1. C₅FeO₅ (C2/c): r2SCAN+rVV10 electron effective mass m* 3.72 m_e
2. 4H-SiC (P63mc), +4.5% shear strain between [1-100] and [11-20]: PBEsol electron effective mass m* 0.34 m_e; vs experimental value: unstrained SiC (4H, P63mc): electron mass 0.36 m_e (300 K)
3. PbMgZn₂Te₄ (P3m1): r2SCAN+D3(BJ) electron effective mass m* 0.70 m_e
4. C₇H₇ClO₄ (P1̄), at 0.5 GPa: rVV10 (remark: doubtful: two programs disagree under rVV10) electron effective mass m* 6.48 m_e
5. In₂GaAlO₄ (I4̄): PBEsol electron effective mass m* 0.49 m_e
6. InAl4PSb4 (I-4): PBEsol (remark: doubtful) electron effective mass m* 0.32 m_e
7. K₂CaMnV₂O₈ (P3̄m1): r2SCAN electron effective mass m* 2.18 m_e
8. CaIn₂SiO₆ (Cc), -3.6% biaxial strain in the (001) plane: EV93 electron effective mass m* 0.38 m_e